First-principles data

Crystal & Symmetry & Functional & Shear modulus [GPa] & Young's modulus [GPa] \\
\hline
B4PF9 & Pnma & r2SCAN & 5 & 11 \\
LaHf2N3 (lanthanum hafnium nitride) & P-3m1 & r2SCAN & 148 & 357 \\
LaFe2Ge2 (lanthanum iron germanide) & I4/mmm & PBEsol & 64 & 164 \\
Ti7NbN8 (titanium niobium nitride) & Fm-3m & r2SCAN & 196 & 484 \\
Y6Cu2Ag intermetallic & Immm & r2SCAN+rVV10 & 21 & 56 \\
Ca3Zn2P4 (calcium zinc phosphide) & C2/m & r2SCAN & 41 & 102 \\
CoPt7 intermetallic & Fm-3m & r2SCAN & 84 & 228 \\
HgBiAs & P3m1 & r2SCAN & 10 & 25 \\